First-principles data

Calculations on AlCuSeS (space group Cc) with Hartree-Fock yield a bulk modulus of 51 GPa.
With DFT (PBEsol), we obtain for AlZnNb<sub>4</sub>N<sub>2</sub> (space group P-6m2) a bulk modulus of 179 GPa.
Calculations on TlSrB<sub>2</sub>O<sub>6</sub> (space group R-3) with MACE-MPA-0 (machine-learned potential) yield a bulk modulus of 72 GPa.
Calculations on WHfCS (space group P-6m2) with DFT (PBEsol) yield a bulk modulus of 211 GPa.
With DFT-LDA, we obtain for Al<sub>2</sub>GaBAs<sub>4</sub> (space group P3m1) a bulk modulus of 84 GPa.
Calculations on Sr2Sn (space group Fm-3m) with PET-MAD-S 1.6 (machine-learned potential) yield a bulk modulus of 23 GPa.
With DFT (PBEsol), we obtain for AuGaS2 (space group I-42m) a bulk modulus of 34 GPa.
With DFT (PBEsol), we obtain for Hg<sub>2</sub>MgTe<sub>3</sub> (space group P3m1) a bulk modulus of 40 GPa.